DFT results

Ge3N4Y2 [No. 14] by r2SCAN meta-GGA -> formation enthalpy -0.8 eV per atom
BCr2InS6 [No. 14] by r²SCAN+rVV10 -> theoretical density 3.96 g cm⁻³, energy above the convex hull of competing phases 42 meV per atom, cohesive energy 4.29 eV per atom
In3O6W [No. 20] by r2SCAN meta-GGA -> formation enthalpy -1.8 eV per atom
B3Pd7 [No. 186] by r²SCAN+DMFT at 600 K with a fixed double counting, paramagnetic -> band gap of the paramagnetic state from DMFT 0.0 eV, effective mass enhancement from dynamical mean-field theory 1.03, Sommerfeld coefficient γ per formula unit from DMFT 7.1 mJ/(mol K²), maximum root-mean-square z component of the instantaneous local moment in DMFT 0.78 Bohr magnetons, largest PM-state long-lived site magnetic moment along one axis calculated with DMFT 0.02 Bohr magnetons
MnScSi [No. 129] by r2SCAN meta-GGA -> average volume per atom 17 Å^3/atom
GeO5Zn3 [No. 31] by r2SCAN meta-GGA -> magnetization M 0.0 μ_B/atom
Ca2CoN2Ni [No. 136], (1 1 2)-oriented surface by DFT (PBEsol) -> workfunction 3.4 eV
BSe2 [No. 62], (0 1 0)-oriented surface by r2SCAN meta-GGA -> surface energy 0.0 J/m^2
Ga3O4 [No. 14] by r2SCAN meta-GGA -> average volume per atom 14 Å^3/atom
Zn2V3O8 [P43212] by HSE06 hybrid DFT -> formation enthalpy -2.3 eV per atom
Mg2O [No. 187] by r2SCAN meta-GGA -> theoretical density 2.66 g cm⁻³, energy above the convex hull of competing phases 260 meV per atom, cohesive energy 3.81 eV per atom, DOS at the Fermi level 0.18 per eV per atom
Al22CuFe11 [No. 99] by r2SCAN meta-GGA -> formation enthalpy -0.2 eV per atom
Ga4Li11Rh [No. 215] by r2SCAN meta-GGA -> theoretical density 3.11 g cm⁻³, cohesive energy 2.43 eV per atom, DOS at the Fermi level 0.405 per eV per atom
Fe2MnSi [Fm-3m], (331) surface by r2SCAN meta-GGA -> surface energy 2.5 J/m^2
Fe3NS2 [No. 44] by r2SCAN meta-GGA -> rigidity modulus 31 GPa, Young's modulus 83 GPa
CaCuN [P42/mmc], (001) surface by r2SCAN meta-GGA -> surface energy 1.3 J/m^2
F5Mn2 [No. 2] by r²SCAN+U -> rigidity modulus 30 GPa, Young's modulus 78 GPa
Bi5Ge4Hf [No. 123] by r²SCAN+rVV10 -> average volume per atom 27 Å^3/atom
Ba2MoNbO6 [No. 166] by HSE06 hybrid DFT -> highest magnetic moment on any atom 1.42 Bohr magnetons, magnetization 0.00 T, FM stabilisation energy against the most favourable competing order -265 meV per magnetic atom
AgO6PSc2 [No. 2] by r²SCAN+rVV10 -> average volume per atom 12 Å^3/atom
LaTaON2 [Ima2] by r²SCAN+rVV10 -> magnetization M 0.0 μ_B/atom
YTaVFe3 [R3m] by DFT (PBEsol) -> highest magnetic moment on any atom 1.16 Bohr magnetons, magnetization 0.00 T, abs(P(EF)) 0.00 %, FM stabilisation energy against the most favourable competing order -13 meV per magnetic atom
BaO6STe [No. 113] by r2SCAN meta-GGA -> average volume per atom 17 Å^3/atom
Fe6RhGaN2 [R-3m] by r2SCAN meta-GGA -> rigidity modulus 33 GPa, Young's modulus 93 GPa
FeLi2S5Y2 [No. 2] by r2SCAN meta-GGA -> theoretical density 3.18 g cm⁻³, energy above the convex hull of competing phases 26 meV per atom, cohesive energy 4.87 eV per atom, DOS at the Fermi level 0.19 per eV per atom
FeIn2AlO6 [Pmmn] by the RPA on the spins' coupling (on r²SCAN+U's orbitals) -> energy of antiparallel relative to parallel spins in the random phase approximation -87 meV per magnetic atom, exchange coupling J through a single anion (RPA) -43.7 meV
Co11F4Li22O20 [No. 5] by r²SCAN+U -> average volume per atom 9 Å^3/atom
NiO6Y3 [No. 14] by r²SCAN+U -> theoretical density 5.60 g cm⁻³, energy above the convex hull of competing phases 87 meV per atom
CrRu3Si3 [No. 62], double counting: fixed, bands: pbesol, kelvin: 600 by PBEsol+DMFT at 600 K with a fixed double counting -> spectral weight on magnetic ions normalised to the total at the poorer edge of the DMFT energy gap, assigned 0 if there is no gap or a broad band sets it 0.00 %
Cl2CuFK [No. 2] by r2SCAN meta-GGA -> theoretical density 2.91 g cm⁻³, cohesive energy 3.34 eV per atom
Co9Ta2Ti [No. 164] by r2SCAN meta-GGA -> highest magnetic moment on any atom 1.27 Bohr magnetons, magnetization 0.54 T, abs(P(EF)) 92 %
Ti2CoNi [Pm-3m] by r2SCAN meta-GGA -> formation enthalpy -0.4 eV per atom